Simulation summary

LDA run on (111) L12 ZnPt3 surface (Pm-3m, No. 221), 6.7 Å film finished: workfunction = 5.59 eV
GGA-PBEsol run on (100) SnMg2SiN4 surface (I-4, No. 82), 7.1 Å film (remark: doubtful: the cells may differ in a second way, such as a distortion that only some of them made, so their differences needn't come from the stated change) finished: workfunction = 5.42 eV
GGA-PBEsol run on (11-20) SnSi3C4 surface (P3m1, No. 156), 4.8 Å film finished: workfunction = 5.03 eV
GGA-PBEsol run on (11-20) Si3CGe2 surface (P3m1, No. 156), 7.3 Å film finished: workfunction = 4.70 eV